Formula	Symmetry	Case	Method	Remark	Result
(2×2)-O/Ru(0001), 0.25 ML in hcp hollow sites	-	band of the C-C stretch of CH bonded to two C and Ru (mixed with the bend of CH bonded to two C and Ru; skeletal bend at Ru bonded to two C and 9 Ru; the 4th highest in wavenumber of 4 such; one mode per cell) at the reacting site after the step RuCp2 → Ru(C5H5)* + C5H5*, cell area 1.0 nm²	GGA-PBEsol	not checked against measurements; the product may have lower forms	IR band intensity per simulation cell (electric field along the surface normal) 0.0 km/mol
SiO2/4H-SiC(11-20)	-	added Si atom (bonded to 1 C at 1.98 Å and 3 Si at 2.18 to 2.32 Å; 2.0 Å into the 4H-SiC from the interface) at Si on C's site (charge 0; 2.0 Å into the 4H-SiC from the interface) in a stack	r²SCAN ΔSCF on HSE06 geometries	atoms' shifts narrowly missed their lab check; one small model of the interface; the frozen core made Si's shifts 12% too large in test molecules	Si 2p binding energy shift with respect to the average in the interior of defect-free 4H-SiC -1.80 eV
reaction of F⁻ with SiF3-C6H5 in water that breaks the Si-C bond (cluster model of an as-made or post-plasma low-k film)	-	plus 3 explicit H2O, etchant conc. 1 M, proceeding associatively	LC-ωPBE-D3(BJ)/SMD//B3LYP-D4	this method missed its lab check	ΔG of the first intermediate (adduct) vs. separated reactants at 25 °C -13.9 kJ mol⁻¹; Gibbs free energy of TS2 (Si–O bond formation) relative to the separated reactants at 25 °C 10.1 kJ mol⁻¹; Gibbs free energy of the second intermediate (adduct) relative to the separated reactants at 25 °C 2.7 kJ mol⁻¹; relative free energy of the third TS with respect to the separated reactants, Si-C scission and H transfer at 25 °C 105.5 kJ mol⁻¹; Gibbs free energy of the product complex relative to the separated reactants at 25 °C -108.6 kJ mol⁻¹
hydroxylated anatase TiO2(001) at a terminal OH coverage of 4.7 nm⁻²	-	N atom (in C8H26N4Zr; bonded to 2 C and Zr; one of 2 alike) of reacted Zr(NMe2)4 (turned into C8H26N4Zr (with H2 from the slab, on O)), coverage 0.78 × 10¹⁴ cm⁻²	HSE06 ΔSCF on r²SCAN+rVV10 geometries	its lab check passed, but had no case like this; the real surface's full reconstruction is left out; other products may be lower	EB(N 1s) (adsorbate-free surface E_vac = 0, calibrated to one experimental line) 403.19 eV
aluminum nitride (AlN)	-	silicon-vacancy pair (Si_Al–v_N), charge -1, spin 1/2, about Cs symmetry, nucleus: N with 4 Al at 1.86 to 1.93 Å, 3.52 Å from the atom with the most spin, mean of 2 alike	PBEsol on HSE06 geometries	-	isotropic hyperfine parameter A_iso of ¹⁴N 24.9 MHz; dipolar hyperfine coupling T of ¹⁴N (A∥ = A_iso + 2T) 2.25 MHz; ¹⁴N NQCC -0.23 MHz; spin density integrated over the atom's Voronoi cell 0.055 electrons
aqueous cleavage of the Si-O bond of Si(OSiH3)2(CH3)-OSiH3 (a cluster model of a low-k organosilicate) by water (helped by F⁻)	-	plus 3 explicit H2O, etchant conc. 1 M, proceeding associatively	LC-ωPBE-D3(BJ)/SMD//B3LYP-D4	this method missed its lab check; the change with temperature is unreliable	decadic logarithm of the Eyring–Polanyi rate per bond in s⁻¹ at 80 °C with etchant at 1 mol dm⁻³ -3.0
In-Ga-Zn oxide (amorphous, 3:1:1 metal atomic ratio)	-	O atom (bonded to 1 In, 1 Ga and 1 Zn; 2.71 Å from the defect) at interstitial H (charge -1; as H on metal; nearest metals In at 1.7 Å, Ga at 2.4 Å, Ga at 2.9 Å, In at 2.9 Å and In at 3.2 Å)	r²SCAN	such values missed their lab check; a learned potential made the glass; usually not the lowest form at this charge	oxygen-17 quadrupolar coupling C_Q 6.25 MHz; quadrupole asymmetry parameter η 0.15
bixbyite In2O3	-	magnesium-magnesium pair (Mg_In–Mg_In), charge 0, on the In site with 6 O at 2.13 to 2.23 Å, atom: Mg with 5 O at 1.98 to 2.15 Å, part of the defect	r²SCAN	-	ground-state Bader charge of Mg 1.69 e
a shorted capacitor of polar (Pca21) HfO2 (001) between Ti-ended TiN(111) electrodes	-	8 cation planes thick, rock-salt TiN strained to fit the film, abrupt single-domain model, polarization counted from cubic fluorite, with 1/2 O added for each outermost cation at its top interface, polarized toward the top interface	LDA on r²SCAN+rVV10 geometries	not checked against measurements	Δ(E_CBM − EF) at the top interface relative to the stoichiometric termination -0.30 eV
amorphous In-Ga oxide (In:Ga = 1:2)	-	O atom (bonded to 2 In and 2 Ga; 3.90 Å from the defect) at interstitial H (charge +1; as a hydroxyl; nearest metals Ga at 2.6 Å, Ga at 2.6 Å, Ga at 2.7 Å, Ga at 3.1 Å and In at 3.3 Å)	r²SCAN	such values missed their lab check; a learned potential made the glass; includes a lasting rearrangement of the glass	oxygen-17 quadrupolar coupling C_Q 1.86 MHz; quadrupole asymmetry parameter η 0.10
Sr5Ti4O13 in the Ruddlesden-Popper structure with aluminum and niobium dopants on titanium sites (1 Al and 1 Nb in 2 formula units)	-	lowest-energy arrangement among those sampled, no residual stress, space group C2, a ≤ b on the ideal RP lattice, single domain, 0 K, constant-strain conditions	GGA-PBEsol	the same calculation in r2SCAN+rVV10 missed its lab check	directionally averaged static relative permittivity εr 168; static dielectric tensor component εaa 233; static dielectric constant along b 237; static relative permittivity along the c axis 34.2
dissociation of adsorbed HCHO into adsorbed CH2 and O on Ir(111) at an EtCp precoverage of 1.9 nm⁻²	-	surface cell area 1.61 nm²	harmonic transition-state theory on RPBE//rev-vdW-DF2	-	log10(kf/s⁻¹) at 200 °C 1.2; log10(kf/s⁻¹) at 300 °C 3.3; log10(kf/s⁻¹) at 400 °C 4.8
aqueous Ti-O scission with HF2⁻ as the etching species (Ti(OH)3-OTi(OH)3 cluster for TiO2)	-	3 added explicit waters, c(etchant) = 1 mol/L, via initial addition of the new group to the metal	ωB97M-V/SMD//B3LYP-D4	this method missed its lab check; includes the metal's uptake of water; the metal may hold too few waters; forms with a further bridge, which can be much lower, were left out	electronic energy change from the separated reactants to the first transition state (forming the Ti-F bond) -78.0 kJ mol⁻¹; E_elec of the Ti–F bond-forming transition state TS2 relative to the sum of the isolated reactant energies -118.3 kJ mol⁻¹; ΔE(TS3, Ti–O cleavage) relative to isolated reactants -114.6 kJ mol⁻¹
gaseous BeCl	-	name: beryllium monochloride	G0W0@ωB97X-D3(BJ)//ωB97X-D3(BJ)	not checked against measurements	ionisation energy of occupied level 1, counted from the highest, degenerate levels grouped 8.9 eV; ionisation energy of occupied level 2, counted from the highest, degenerate levels grouped 12.5 eV; ionisation energy of occupied level 3, counted from the highest, degenerate levels grouped 14.4 eV; ionisation energy of occupied level 4, counted from the highest, degenerate levels grouped 25.2 eV
H-terminated diamond(100)-(2×1), one H per dimer atom, after adsorption of 2.0 HF per nm²	-	reaction HF(g) → HF(surface, split or whole), 1.01 nm² surface cell	r²SCAN+rVV10	this method missed its lab check on metals; a rebuilt layer, which a real surface needn't reach	average reaction energy from zero to this coverage 0.29 eV; average reaction energy from 1.0 per nm² to this coverage -0.40 eV
step HF* → F* + H* on the Si-terminated Mo3Si(110) surface with a F precoverage of 8.9 nm⁻²	-	surface cell area 1.35 nm²	harmonic transition-state theory on RPBE//rev-vdW-DF2	the surface itself rearranges; any barrier to entering the layer is left out	base-10 logarithm of the reaction probability per incident gas molecule at 300 °C, if not blocked by the layer -7.0
H_i defect in amorphous In-Si-Zn oxide, cation ratio In:Si:Zn = 3:1:2	-	defect charge -1, hydroxyl bridging Si and Zn via its O, with bonds of 1.68 and 1.98 Å respectively, H to next O 1.54 Å	r²SCAN	a learned potential made the glass; this method's wavenumbers just missed their lab check	harmonic O-H stretching frequency 2937 cm⁻¹; O-H bond length 1.005 Å; q_Bader(H) 0.65 e
W2C	P-31m	dissolved Cd, rich limits set by the pure elements or spontaneous vacancies, ignoring other compounds	RPBE on r²SCAN geometries	not checked against measurements	equilibrium activation energy for diffusion by the interstitial mechanism, relative to its most stable site (W-rich limit) 5.83 eV; equilibrium activation energy for diffusion by the interstitial mechanism, relative to its most stable site (C-rich limit) 5.88 eV
α-quartz SiO2	P3221, No. 154	aluminum-aluminum pair (Al_Si–Al_Si), most stable configuration of each charge state	HSEsol	the supercell may bias an open shell's anisotropy; not checked against measurements	strain derivative of the defect formation energy, dE_f/dε, for biaxial tension in the (001) plane, q = +1, EF at the VBM -116 meV/%; strain sensitivity of the defect formation energy under [100] uniaxial tensile stress, signed minimum over orientations (q = +1, Fermi level at VBM) -77 meV/%; max ∂E_form/∂ε for [100] uniaxial stress, tension positive, maximum taken over orientations, charge state q = +1, εF = VBM -11 meV/%
the gas-phase dissociation BCl2(hmds) → BCl2 + hmds	-	hmds: bis(trimethylsilyl)amido	PBE0-D3(BJ)//ωB97X-D3(BJ)	not checked against measurements	energy required to break the bond at T = 0 K 5.46 eV
non-crystalline In-Zn oxide of metal composition In:Zn = 2:1	-	In atom (neighbours O at 2.11, 2.13, 2.21, 2.25, 2.28 and 2.28 Å; nearest metal In at 3.26 Å; 2.57 Å from the defect) at interstitial H (charge +1; as a hydroxyl; nearest metals Zn at 2.5 Å, In at 2.6 Å, In at 2.6 Å, Zn at 2.7 Å and In at 2.8 Å)	r²SCAN	not checked against measurements; a learned potential made the glass; without the cell's charged background, about 0.2 eV higher per unit of positive charge; with the core hole its sign may differ	initial-state In 1s binding energy relative to the average for indium in the defect-free film -0.09 eV; initial-state In 1s core-level binding energy shift relative to the same atom in the defect-free structure 0.30 eV
gaseous BO2	-	name: boron dioxide	binary-encounter-Bethe (BEB) theory on G0W0 levels//ωB97X-D3(BJ)	not checked against measurements	electron energy at the ionization cross section maximum 96 eV
an extra S atom in amorphous Ta2N	-	in one cell, at the highest saddle of the easiest endless path, with nearby atoms Ta 2.23, Ta 2.26, Ta 2.30, Ta 2.53, Ta 2.68 Å away, without zero-point energy	r²SCAN	not checked against measurements; a most stable site has a host atom moved to another place, and a lower one may have been missed; for H in metallic glasses such barriers are mostly above the measured ones; a learned potential made the glass	diffusion activation energy ED 4.75 eV
hexagonal hafnium boride (HfB2)	P6/mmm, No. 191	vacancy-mediated migration of osmium, on the Hf sublattice, in a pair with one Hf vacancy	r²SCAN	not checked against measurements; may not be converged with the cell's size	Eb(solute–vacancy), with Eb > 0 for attraction 0.85 eV
a-Al2O3/a-In3GaZn2O8 stack	-	O atom (bonded to 1 Ga at 1.88 Å, 2 Zn at 1.95 to 2.05 Å and 1 In at 2.31 Å; 5.3 Å from the defect's centre; 6.9 Å into the amorphous In3GaZn2O8 from the other interface) at an O vacancy with added 2 F (charge 0; 6.6 Å into the amorphous In3GaZn2O8 from the interface) in a stack	PBEsol ΔSCF on HSE06 geometries	atoms' shifts narrowly missed their lab check; one small model of the interface; includes a wider rearrangement of the stack	O 1s BE shift (reference: mean peak position inside the amorphous In3GaZn2O8, defect absent) 1.09 eV; O 1s core-level shift in the initial-state approximation, relative to the average for atoms inside the amorphous In3GaZn2O8 in the absence of the defect 0.97 eV; final-state term in ΔEB(O 1s), taking the interior mean of the defect-free amorphous In3GaZn2O8 as zero 0.12 eV
surface step CoH* + H* → Co* + H2* on the Co/Si-terminated CoSi2(110) surface	-	-	r²SCAN+rVV10//rev-vdW-DF2	this method puts whole depositions too far uphill	reaction energy with each species adsorbed separately 0.11 eV
amorphous HfO2 with a surface OH density of 6.7 nm⁻²	-	surface Hf atom (bonded to 6 O, and to N of the adsorbate; 1.5 Å below the adsorbate-free surface's top heavy atom) beside the adsorbed product of the step O-H* + Ta(NMe2)5 → O-Ta(NMe2)4* + HNMe2, coverage 0.84 × 10¹⁴ cm⁻²	r²SCAN ΔSCF on r²SCAN+rVV10 geometries	its lab check passed, but had no case like this; one small patch, and a learned potential made the glass; the product may have lower forms; less sure for a transition metal in a compound	XPS chemical shift of Hf 4f7/2 from the substrate component 0.50 eV; initial-state Hf 4f7/2 chemical shift referenced to the substrate signal 0.43 eV; screening component of the substrate-referenced hafnium 4f7/2 binding-energy shift 0.07 eV
bare cubic TaN(100), distorted	-	N atom (bonded to 2 C and Ta, and to Ta of the surface; N-C 1.47 Å, N-Ta 2.49 Å, N-surface Ta 2.23 Å) of intact adsorbed Ta(NMe2)5, coverage 0.65 per nm²	PBEsol ΔSCF on r²SCAN+rVV10 geometries	not checked against measurements; the thin slab distorts; the surface is metastable, as it has a lower form; partly dissociated, with a bond stretched by over 18%; the slab is probably too thin, so it may be 0.4 eV off	core-level N 1s binding-energy shift (relative to N bonded to 2 C and Ta in gaseous Ta(NMe2)5, a mean over 5 such atoms, after adding the adsorbate-free surface's work function) -0.64 eV
3C-SiC	F-43m, No. 216	gold interstitial (Au_i)	DD-RSH-CAM	a lower state may be missing; the guest may have taken a host atom's site; this method missed its lab check on levels	300 K emission peak width (FWHM) for capture of a CBM electron by the +2 charge state 0.37 eV
NbOI2-type phase of monolayer NbOI2	-	at -2% strain along the halogen-bridged axis with the other axis held, uniform polarization reversal at fixed lattice, s is the path length over all atoms	r²SCAN+rVV10	not checked against measurements	polar displacement of the metals along the metal-oxygen chain axis at s = 0.04 Å 0.10 Å; polar displacement of the metals along the metal-oxygen chain axis at s = 0.07 Å 0.08 Å; polar displacement of the metals along the metal-oxygen chain axis at s = 0.12 Å 0.05 Å; polar displacement of the metals along the metal-oxygen chain axis at s = 0.18 Å 0.01 Å; polar displacement of the metals along the metal-oxygen chain axis at s = 0.23 Å 0.00 Å
aqueous W-O scission with H2PO4⁻ as the etching species (WO2(OH)-OWO2OH cluster for WO3)	-	3 added explicit waters, c(etchant) = 1 mol/L, via initial addition of the new group to the metal	PBE0-D3(BJ)/SMD//B3LYP-D4	this method missed its lab check; includes the metal's uptake of water; the metal may hold too few waters; forms with a further bridge, which can be much lower, were left out	Gibbs free energy of the product complex relative to the separated reactants at 25 °C -51.5 kJ mol⁻¹
non-crystalline Ga-Zn oxide of metal composition Ga:Zn = 1:2	-	Ga atom (bonded to 4 O at 1.82 to 1.86 Å) (the higher in coupling of 2 such), undefected host, quenched structure no. 7	LAK on r²SCAN geometries	such values missed their lab check; a learned potential made the glass	NQCC C_Q for Ga-71 10.9 MHz